First-principles data

We ran r2SCAN meta-GGA on Cs3Na3P2 [P3m1] and found that its enthalpy of formation is -0.35 eV per atom. We ran r2SCAN+rVV10 on tantalum(IV) oxide [No. 164] and found that its enthalpy of formation is -2.50 eV per atom. When PtWTa2Se8 [No. 187] is calculated with HSE06+D3(BJ) (remark: doubtful: it includes the strain energy of another functional's geometry), the enthalpy of formation is -0.57 eV per atom. When SnCuPd2 [No. 123] is calculated with HSE06 hybrid DFT, the enthalpy of formation is -0.48 eV per atom.